Simulation summary

According to PBEsol, neutral $\mathrm{Sb_{Zn}}$ in Zn$_{2}$Au$_{2}$Ca$_{3}$Sb$_{4}$ [P$\bar{3}$m1] (44-atom cell, from the pure elements) has an energy of formation of 1.24 eV. According to PBEsol, neutral $\mathrm{Ba_{Y}}$ in Cu$_{2}$YBaGe$_{2}$ [P$\bar{3}$m1] (24-atom cell, from the pure elements) has an energy of formation of 2.62 eV. According to MACE-MPA-0 (machine-learned potential), neutral $\mathrm{v_{Al}}$ in AlFe$_{4}$Si$_{3}$ [P4/mmm] (32-atom cell, from the pure elements) has an energy of formation of 2.51 eV. According to WC, a neutral B interstitial in SrNi3Si2 [P63/mmc] (36-atom cell, from the pure elements) (remark: doubtful: it includes the strain energy of another functional's geometry) has an energy of formation of 1.25 eV. According to r²SCAN, a neutral Ba-on-U antisite in Ba2CaUO6 [P21/c] (40-atom cell, from the pure elements) (remark: doubtful: it includes the strain energy of another functional's geometry) has an energy of formation of 14.55 eV. According to r2SCAN+SOC, neutral $\mathrm{v_{Ga}}$ (site 1 of 3) in AlGa$_{3}$AsSb$_{3}$ [P1] (32-atom cell, from the pure elements) (remark: doubtful: it includes the strain energy of another functional's geometry) has an energy of formation of 2.72 eV. According to r2SCAN+SOC, neutral $\mathrm{v_{Ti}}$ (site 2 of 3) in Pt$_{4}$Ti$_{3}$ZrSi$_{4}$ [Pm] (24-atom cell, from the pure elements) (remark: doubtful: it includes the strain energy of another functional's geometry) has an energy of formation of 3.10 eV. At the MACE-MPA-0 (machine-learned potential) level, neutral $\mathrm{Al_{P}}$ (site 2 of 4) in AlGa$_{5}$P$_{6}$ [Pmm2] (24-atom cell, from the pure elements) shows an energy of formation of 1.95 eV. At the PBEsol level, neutral $\mathrm{v_{Pt}}$ in PtIrBa$_{2}$Ge [P4/nmm] (30-atom cell, from the pure elements) shows an energy of formation of 0.73 eV. According to r²SCAN, neutral $\mathrm{Cs_{i}}$ in Cs$_{2}$SeS$_{2}$ [Cmc2$_{1}$] (40-atom cell, from the pure elements) (remark: doubtful) has an energy of formation of 0.77 eV. According to r²SCAN, neutral $\mathrm{v_{Zn}}$ (next to 4 S) in Zn$_{3}$CdS$_{2}$Se$_{2}$ [R3m] (32-atom cell, from the pure elements) has an energy of formation of 4.35 eV. At the r2SCAN+rVV10 level, neutral $\mathrm{F_{i}}$ in VF$_{3}$ [Pm$\bar{3}$m] (32-atom cell, F-rich) (remark: doubtful: the cell isn't fully relaxed) shows an energy of formation of -0.31 eV.